Simulation summary

Crystal & System & Theory & Remark & Bader charge of Mo (ground state) [e] & Bader charge of Mo (with the core hole, counting its charge) [e] \\
\hline
adsorbate-free Mo(110) & surface Mo atom (bonded to 10 Mo, and to Cl and Si of the adsorbate; 0.1 Å above the adsorbate-free surface's top heavy atom) beside intact adsorbed SiH2Cl2, adsorbed at an areal density of 0.89/nm² & r2SCAN on r2SCAN+rVV10 geometries & at best metastable, as a reacted form is lower & 0.22 & -0.23 \\